First-principles data

| Formula | Symmetry | Theory | ⟨ħω_p⟩ [eV] |
|---|---|---|---|
| ordered Sc1.5In0.5N | P6_3/mmc, No. 194 | r²SCAN, from the Fermi surface | 4.11 |
| Zr2HfC2 | R-3m, No. 166 | r²SCAN, from the Fermi surface | 2.57 |
| PtSi2 | P4/mmm, No. 123 | r²SCAN, from the Fermi surface | 5.74 |
| Zn3Sc | Pm-3m, No. 221 | r²SCAN, from the Fermi surface | 6.73 |
| Ta2ScS6 | P-31m, No. 162 | r²SCAN+rVV10, from the Fermi surface | 2.47 |
| Al3Ge | Pmma, No. 51 | r²SCAN, from the Fermi surface | 6.72 |
| TiTaC2 | P63/mmc | r²SCAN, from the Fermi surface | 4.09 |
| Ba2BiMgO6 | Fm-3m | r²SCAN, from the Fermi surface | 1.52 |
| Os2Pa | Fd-3m, No. 227 | r²SCAN, from the Fermi surface | 3.80 |
| La2BiTe3 | P-4m2 | r²SCAN+rVV10, from the Fermi surface | 4.71 |
| In3Se4 | R-3m, No. 166 | r²SCAN+rVV10, from the Fermi surface | 3.38 |
| B2 nickel beryllide | - | r²SCAN, from the Fermi surface | 6.54 |
| Al3Zn3Cu5 | P3m1, No. 156 | r²SCAN, from the Fermi surface | 6.89 |
| Cu4MgP2 | R-3m, No. 166 | r²SCAN, from the Fermi surface | 3.12 |
| ScY2S3 | P6_3/mmc, No. 194 | r²SCAN, from the Fermi surface | 4.06 |
| AlZn4Cu5 | R-3m, No. 166 | r²SCAN, from the Fermi surface | 8.79 |
| TaHf3N4 | Pm-3m, No. 221 | r²SCAN, from the Fermi surface | 9.08 |
| lutetium monotelluride | P6_3/mmc, No. 194 | r²SCAN+rVV10, from the Fermi surface | 3.66 |
| MnFe2B4 | Immm | r²SCAN, from the Fermi surface | 2.67 |
| Li12Al3Si4 | I-43d | r²SCAN, from the Fermi surface | 2.74 |
| CoMo2 | I4/mcm, No. 140 | r²SCAN, from the Fermi surface | 3.46 |
| Al4GaZn3 | R-3m, No. 166 | r²SCAN, from the Fermi surface | 10.54 |
| PdTe3 | R-3m | r²SCAN+rVV10, from the Fermi surface | 7.55 |
| LiMg4Pd4GeSb3 | R3m | r²SCAN+rVV10, from the Fermi surface | 4.84 |
| ordered Hg0.2Cd0.8O | I4/m, No. 87 | r²SCAN, from the Fermi surface | 1.08 |
| TaCaS3 | Pnma, No. 62 | r²SCAN, from the Fermi surface | 1.91 |
| BaScSb2 | P21/c | r²SCAN, from the Fermi surface | 2.02 |
| Ta5Ge3 | I4/mcm, No. 140 | r²SCAN, from the Fermi surface | 3.94 |
| Ni3Pa2Pr | Cmcm, No. 63 | r²SCAN, from the Fermi surface | 2.90 |
| In5S7 | C2/m, No. 12 | r²SCAN, from the Fermi surface | 2.20 |
| SnIn22ZnO32 | P-42m, No. 111 | r²SCAN+rVV10, from the Fermi surface | 2.40 |
| ordered CuSiAs1.5P0.5 | Pmn2_1, No. 31 | r²SCAN, from the Fermi surface | 3.26 |